[LDA] V3Al2C in P4_132, no. 213, B replacing C, 1 out of 4: near-Fermi-level density of states (DOS, window half-width ≈ 0.4 eV) = 0.545 states/eV per atom
[HSE] Hf5Ru4In in P4/mmm: near-Fermi-level density of states (DOS, window half-width ≈ 0.2 eV) = 0.327 states/eV per atom
[HSE] TaFeB4(11-20) surface in P6/mmm, no. 191, film thickness 4.6 Å (remark: doubtful: the cells may be in different spin or electronic states, so their differences needn't come from the stated change): near-Fermi-level density of states (DOS, window half-width ≈ 0.2 eV) = 0.215 states/eV per atom
[r²SCAN] BaPt2Cd4 in P4_2/mnm, no. 136, Mg replacing Cd, 1 out of 16: cell length a = 8.426 Å, lattice parameter c = 4.458 Å, doped-site bond distance d_avg, averaged over the 9 nearest neighbours = 2.968 Å, volumetric strain based on volume per atom = -0.276 %
[GGA-PBEsol] hexagonal CdS, Zr replacing Cd, 1 out of 18 (remark: doubtful): energy of substitution = 0.19 eV
[WC] Pd2NiAu3Sn6 in C2/m, (110) surface, 8.1 Å film (remark: doubtful: it includes the strain energy of another functional's geometry): specific surface energy = 1.11 J m⁻²
[HSE] ScTlGeBr6 in P312, (11-20) surface, 14.0 Å film: computed smallest direct gap = 3.872 eV
[HISS] Mn2Zn5(001) surface in C2/c, no. 15, film thickness 10.2 Å (remark: not the ground state; doubtful: it includes the strain energy of another functional's geometry): specific surface energy = 1.20 J m⁻²
[DD-r2SCANH] HfSn3O8 in Immm, no. 71, neutral Sn vacancy defect (site 1 of 2), 24-atom supercell (remark: doubtful): computed max. energy gap near E_F = 1.177 eV
[BLYP] Ru2IrNiAl4 in R-3m, neutral Ir-on-Al antisite (8-fold site), 32-atom cell: near-Fermi-level density of states (DOS, window half-width ≈ 0.4 eV) = 0.360 states/eV per atom
[HSE] MgPb3S2Se2 in Pmm2, no. 25, neutral Pb vacancy defect (site 1 of 3), 32-atom supercell: computed max. energy gap near E_F = 0.756 eV, computed energy gap between occupied and unoccupied states = 0.000 eV
[HSEsol] Pt2S2SeTe in P3m1, no. 156, Sb replacing Te (site 2 of 2), 1 out of 6: near-Fermi-level density of states (DOS, window half-width ≈ 0.4 eV) = 0.108 states/eV per atom
[r²SCAN] ZrPd2Sb in P6_3/mmc, no. 194, neutral Zr vacancy defect, 32-atom supercell: avg. 1NN radial relaxation around the defect (+ outward, − inward) = 0.088 Å, largest displacement magnitude among host-lattice atoms = 0.116 Å
[BEEF-vdW] Ti2TaGe2 in P4/mbm, no. 127: near-Fermi-level density of states (DOS, window half-width ≈ 0.4 eV) = 0.514 states/eV per atom
[GGA-PBEsol] Ag3Ga2, (0001) thin film, ca. 11 Å thick, outermost gallium exchanged for aluminum (remark: doubtful: the cells may differ in a second way, such as a distortion that only some of them made, so their differences needn't come from the stated change): near-Fermi-level density of states (DOS, window half-width ≈ 0.2 eV) = 0.317 states/eV per atom
[rigid-ion Morse (force field)] ZrSnO4(100) surface in I-4m2, no. 119, film thickness 4.0 Å: specific surface energy = 1.78 J m⁻²
[r2SCAN+D3(BJ)] La8AuZn2(110) surface in C2/m, no. 12, film thickness 10.0 Å: near-Fermi-level density of states (DOS, window half-width ≈ 0.2 eV) = 1.218 states/eV per atom
[r²SCAN] Ba2La2ZnW2O12 in R-3, no. 148, neutral La vacancy defect, 38-atom cell, μ_i = μ_i(pure element): defect formation energy = 13.87 eV
[GGA-PBEsol] TaIr5 in Cmmm: bulk modulus K = 359 GPa
[M08-HX] karrooite (MgTi2O5), Pb replacing Ti, 1 out of 12: computed max. energy gap near E_F = 7.579 eV, computed energy gap between occupied and unoccupied states = 7.579 eV [lab value: undoped MgTi2O5 (Cmcm): band gap = 3.6 eV (298 K)]
[r²SCAN] HfTi2TaN4 in Pmm2, no. 25, neutral Hf vacancy defect, 32-atom supercell: near-Fermi-level density of states (DOS, window half-width ≈ 0.4 eV) = 0.311 states/eV per atom
[SevenNet-l3i5 (machine-learned potential)] Cs2TeCl4Br2 in I4/mmm, no. 139, neutral Cl vacancy defect, 36-atom cell, μ_i = μ_i(pure element): defect formation energy = 1.22 eV
[SevenNet-0+D3(BJ) (machine-learned potential)] Zn2CdHgTe4 in I-42m, no. 121: formation energy per atom = -0.31 eV per atom
[GGA-PBEsol] IrRhCoAl3 in P4mm, no. 99: formation energy per atom = -0.88 eV per atom
[r2SCAN+D3(BJ)] AlB2P2As in Cmc2_1, no. 36, neutral P vacancy defect (next to 2 B), 72-atom supercell: computed max. energy gap near E_F = 0.263 eV, computed energy gap between occupied and unoccupied states = 0.263 eV
[HSE12] ordered Sn0.8Ge0.2Te(100) surface in I4, no. 79, film thickness 9.8 Å: computed smallest direct gap = 1.227 eV
[r²SCAN] cubic InP in F-43m, no. 216, Fe replacing In, 1 out of 16: total spin moment m_s of the cell = 5 μB, largest on-site spin moment = 3.604 μB
[r²SCAN] La6NbO12 in R-3, no. 148, Se replacing O (next to 4 La), x_Se = 8.33%: lattice parameter c = 9.968 Å, volumetric strain based on volume per atom = 8.429 %
[r²SCAN] HfZrMoN3 in P6_3mc, no. 186: near-Fermi-level density of states (DOS, window half-width ≈ 0.4 eV) = 0.458 states/eV per atom
[TM] Ag2SnTe3 in Fdd2, no. 43, Cl replacing Te (site 1 of 3), 1 out of 12: computed max. energy gap near E_F = 0.452 eV, computed energy gap between occupied and unoccupied states = 0.000 eV [lab value: undoped Ag2SnTe3 (phase not stated): band gap = 0.08 eV (electrical)]
[GGA-PBEsol] AuBi2Te in R-3m, no. 166 (remark: doubtful: it relaxed to a cell whose proportions differ from the given one's by over 8%): near-Fermi-level density of states (DOS, window half-width ≈ 0.4 eV) = 0.548 states/eV per atom
[r2SCAN+D3(BJ)-ATM] TiMo2NbC4 in P-1, neutral Nb-on-Mo antisite, 32-atom cell: near-Fermi-level density of states (DOS, window half-width ≈ 0.4 eV) = 0.299 states/eV per atom